Simulation summary

r2SCAN gives an O atom (bonded to 3 In; 3.46 Å from the defect) at interstitial H (charge +1; as a hydroxyl; nearest metals Zn at 2.2 Å, Zn at 2.4 Å, In at 2.5 Å, Ga at 2.7 Å and Ga at 2.8 Å) in InGaZnO₄ with an amorphous structure (remark: such values missed their lab check; a learned potential made the glass) a quadrupole coupling C_Q of ¹⁷O of 5.58 MHz and a field-gradient asymmetry η of 0.19.

optB88-vdW//rev-vdW-DF2 predicts that Zn(iPr-amd)(C2H5) adsorbed on Co(0001) (iPr-amd: N,N'-diisopropylacetamidinate) (remark: the same calculation in rev-vdW-DF2 missed its lab check) has an adsorption energy (negative if bound) of -2.38 eV and a formation energy (against Zn(s), CH4(g), NH3(g) and H2(g)) of 6.23 eV.

transition-state theory with Eckart tunneling on PBE0-D3(BJ)//ωB97X-D3(BJ) gives MoOCl₃ + SiH(CH₃)₃ → MoH(O)Cl₂ + SiCl(CH₃)₃ (gas-phase ligand exchange) (remark: not checked against measurements) a log10 of the rate constant in cm³ molecule⁻¹ s⁻¹ (100 °C, high-pressure limit) of -17.7, a log10 of the rate constant in cm³ molecule⁻¹ s⁻¹ (200 °C, high-pressure limit) of -17.3, a log10 of the rate constant in cm³ molecule⁻¹ s⁻¹ (300 °C, high-pressure limit) of -17.0 and a log10 of the rate constant in cm³ molecule⁻¹ s⁻¹ (400 °C, high-pressure limit) of -16.7.

r²SCAN+rVV10//rev-vdW-DF2 predicts that *CH₃CHOH → *CH₃CHO + *H over W(110) (remark: not checked against measurements) has a reaction energy (each species adsorbed separately) of -1.49 eV.

detailed balance with unit sticking on r²SCAN+rVV10//rev-vdW-DF2 gives surface-bound CH₃Cl on IrSi (011) in the b < a < c axis setting, Si-terminated (remark: the same calculation in rev-vdW-DF2 missed its lab check on binding energies) a log10 of the desorption rate constant in s⁻¹ (200 °C) of 9.0, a log10 of the desorption rate constant in s⁻¹ (300 °C) of 10.0 and a log10 of the desorption rate constant in s⁻¹ (400 °C) of 10.6.

HSE06 on r²SCAN+rVV10 geometries gives GaN in the zinc blende structure with magnesium occupying 8.33% of the cation sites and oxygen 8.33% of the anion sites (σ = 0, single SQS configuration, Ga₄₄Mg₄N₄₄O₄) (remark: not checked against measurements) an energy relative to the wurtzite phase of 13.4 meV per formula unit.

PBEsol on HSE06 geometries gives the point defect Nᵢ in sapphire (alumina) (q = +1, S = 1, approximate C1 symmetry) (remark: such values missed their lab check; a lower, rearranged state exists; the ground state is unsure; not corrected for spin contamination; values under 150 MHz may be the supercell's) a zero-field splitting D (spin-spin part only) of 27651 MHz and a size of the zero-field splitting E (spin-spin part only) of 133 MHz.

PBE0-D3(BJ) predicts that the gas-phase reaction SiH3(NH2) → SiH2 + NH3 has a magnitude of the transition state's imaginary frequency of 1600 cm-1, a Si-H distance in the transition state (breaking bond) of 1.619 Å, a Si-N distance in the transition state (breaking bond) of 1.887 Å and a N-H distance in the transition state (forming bond) of 1.362 Å.